Computed values

Within transition-state theory on r2SCAN+rVV10 (no better than guessing on published processes), the initial uptake of HfCl4 after the inhibitor bis(dimethylamino)dimethylsilane (100 Pa; a full layer wherever it stays) on disordered RuO2 layer on Ru(0001), with 3.8 OH per nm² (a model of ruthenium's native oxide) versus amorphous SiO2 with 4.1 OH per nm² (precursor at 10 Pa) (remark: this method missed its lab check on sticking probabilities; first steps on ideal surfaces, not a film's selectivity; one patch of a glass that a learned potential made; the limits are for a further step that takes 1 s or no time; the slab has a lower form; this approach missed its lab check on selectivity; uptake on SiO2 is rough; uptake on oxidised Ru is rough) is found to have a lower-bound estimate of the decadic logarithm of the uptake-rate ratio of oxidised Ru to SiO₂ at 250 °C of -0.8, a lower-bound estimate of the decadic logarithm of the uptake-rate ratio of oxidised Ru to SiO₂ at 350 °C of -3.1, an upper limit of log10 of the uptake rate on oxidised Ru over that on SiO₂ at 250 °C of 0.2 and an upper limit of log10 of the uptake rate on oxidised Ru over that on SiO₂ at 350 °C of 0.7.